With LDA, we obtain for Na2Be2SbAs (space group P-6m2) (1 + 1 superlattice) a transverse acoustic velocity v_T in polycrystalline form of 2.925 km/s and a θ_D from the mean sound velocity of 355.9 K.
With HSE06, we obtain for B2CoRe (space group Amm2, #38) a transverse acoustic velocity v_T in polycrystalline form of 3.561 km/s and a θ_D from the mean sound velocity of 573.8 K.
With PBEsol, we obtain for K2TaNb5O16 (space group P1) (remark: doubtful: the cell isn't fully relaxed) a transverse acoustic velocity v_T in polycrystalline form of 3.017 km/s and a θ_D from the mean sound velocity of 424.9 K.
Calculations on Ir2O6Sr (space group P-31m, #162) with PBEsol yield a transverse acoustic velocity v_T in polycrystalline form of 2.151 km/s and a θ_D from the mean sound velocity of 300.2 K.
Calculations on BaCaSe4Sr2 (space group Cmmm, #65) with PET-OMat-S+D3(BJ) (machine-learned potential) yield a transverse acoustic velocity v_T in polycrystalline form of 2.462 km/s and a θ_D from the mean sound velocity of 261.0 K.
Calculations on Au4BrCl3Se4 (space group P1, #1) with HSE06+D3(BJ) yield a transverse acoustic velocity v_T in polycrystalline form of 1.280 km/s and a θ_D from the mean sound velocity of 144.2 K.
With MACE-MPA-0 (machine-learned potential), we obtain for AgBa2LiP2 (space group C2/m, #12) a transverse acoustic velocity v_T in polycrystalline form of 2.413 km/s and a θ_D from the mean sound velocity of 269.5 K.
Calculations on AlGaPt4Sc6 (space group C2/m, #12) with MACE-MPA-0 (machine-learned potential) yield a transverse acoustic velocity v_T in polycrystalline form of 2.179 km/s and a θ_D from the mean sound velocity of 272.5 K.